Q: What does DFT (r2SCAN) give for BTa2 in #140?
A: The lattice constant a is 5.796 Å, the lattice constant c is 4.852 Å, the density is 15.19 g/cm³, the mean distance to the nearest neighbour is 2.461 Å and the mean distance from B to its 10 nearest neighbours is 2.468 Å.
Experimentally, it has a = 5.78 Å (tetragonal) and a density of 15.2 g/cm³ (tetragonal).

Task: estimate the DFT (PBE) result for a (001) film of FeSi (thickness of about 9 Å, with substitution of the outermost Fe by Ni).
Answer: work function 4.4 eV

Task: estimate the DFT (PBEsol) result for the (0001) surface of Tl in P63/mmc (8.3 Å film) (remark: doubtful: it includes the strain energy of another functional's geometry).
Answer: surface energy 0.4 J/m²
Measurements on Tl (phase not stated) find a mean surface energy of 0.562 J/m² (545 K, in vacuum or argon).

Task: estimate the DFT (r2SCAN) result for α-O3W in #129.
Answer: elastic constant C44 60.67 GPa, Poisson's ratio (Hill average) 0.252, longitudinal speed of sound in a polycrystal 6.536 km/s, transverse speed of sound in a polycrystal 3.762 km/s and elastic Debye temperature 516.8 K
Experiment gives O3W (phase not stated) a Debye temperature of 380 K (1 to 55 K, calorimetric, heat capacity).

Task: estimate the SevenNet-l3i5+D3(BJ) (machine-learned potential) result for CdInO4Sc in #160.
Answer: lowest optical phonon at the zone centre (negative if imaginary) 56.24 cm⁻¹

Q: What does PBE+D4 give for the point defect C_N (next to 2 B) in a sheet of AlBN2 (1 out of 16)?
A: The ionization energy is 5.2 eV.

Task: estimate the DFT-LDA result for Al2CuNi in #123.
Answer: density of states within about 0.4 eV of the Fermi level 0.225 states/eV per atom

Task: estimate the BLYP+SOC result for the (110) W surface (8.9 Å slab).
Answer: density of states within about 0.2 eV of the Fermi level 0.741 states/eV per atom

Q: What does DFT-LDA give for the point defect Pb_Al in AlKSeTe in #69 (1 out of 8) (remark: doubtful)?
A: The net spin moment of the cell is 0.072 μB and the largest spin moment on one atom is 0.015 μB.

Task: estimate the MACE-MPA-0 (machine-learned potential) result for the (110) CoMnSn2 surface in #225 (8.9 Å slab) (remark: not the ground state).
Answer: surface energy 0.3 J/m²

Q: What does LAK give for MoReS2Te2 in #44 (remark: doubtful: the average over energy may be far from the value at the Fermi level itself, and can even change the other way)?
A: The density of states within about 0.4 eV of the Fermi level is 0.366 states/eV per atom.

Q: What does PET-OMAD-S (machine-learned potential) give for TiW2 in #69?
A: The volume is 16 Å³ per atom.

Q: What does DFT (PBE) give for BaH3NSe6Sr in #190?
A: The volume is 24 Å³ per atom.

Task: estimate the PET-MAD-S 1.6 (machine-learned potential) result for the (100) orthorhombic Ag3Sn surface (7.2 Å slab).
Answer: surface energy 0.7 J/m²

Task: estimate the DFT (PBE) result for N substituting for S (next to 3 Nb) in NbMoS4 in P-6m2 (under +3% of biaxial strain in the (0001) plane, 25% N).
Answer: density of states within about 0.4 eV of the Fermi level 0.141 states/eV per atom

Q: What does DFT (PBE) give for the (110) B1 ClLi surface (19.7 Å slab) (remark: doubtful: it includes the strain energy of another functional's geometry)?
A: The surface energy is 0.3 J/m².